Calculated properties

We ran a mean-field microkinetic model on rev-vdW-DF2 (worse than guessing on published processes) on W growth on W(110) by thermal ALD with sequential exposures to WOCl4 and AlH3(N(CH3)3) (doses: 10 Pa for 2 s then 100 Pa for 10 s, with 5 s purges) (remark: this model missed its lab check; some by-products' volatility is assumed; saturation is unsure, as dense layers rebuild the surface; by-products leave only because the model's crowding weakens their binding; the cycles deposit an excess of the co-reactant's metal, with solid WC favoured; the co-reactant alone keeps depositing its own metal; the outcome rests on a by-product's vapour pressure, which is very unsure) and found that its net W deposition per ALD cycle at 200 °C is 0.072 atoms/nm².